Calculated properties

V3MoO6 [R3]; r²SCAN+U; maximum longitudinal piezoelectric coefficient d33 1.6 pC/N; maximum longitudinal piezoelectric stress coefficient 0.52 C m⁻²; max. clamped-film piezoelectric constant e31,f 0.12 C m⁻²; piezoelectric d coefficient for hydrostatic loading 1.9 pC/N; algebraically smallest principal piezoelectric strain constant under a polar-axis field -1.2 pC/N; largest shear piezoelectric strain constant 2.6 pC/N
NaCo2(SeO4)2(OH)·H2O [Cm]; r²SCAN+U; maximum longitudinal piezoelectric coefficient d33 5.14 pC/N; maximum longitudinal piezoelectric stress coefficient 0.61 C m⁻²; max. clamped-film piezoelectric constant e31,f 0.22 C m⁻²; piezoelectric d coefficient for hydrostatic loading 4.4 pC/N; largest shear piezoelectric strain constant 5.6 pC/N
MgMnTe2 [I-42d, #122]; r²SCAN; maximum longitudinal piezoelectric coefficient d33 2.3 pC/N; maximum longitudinal piezoelectric stress coefficient 0.08 C m⁻²; max. clamped-film piezoelectric constant e31,f 0.09 C m⁻²; piezoelectric d coefficient for hydrostatic loading 0.0 pC/N; largest shear piezoelectric strain constant 4.9 pC/N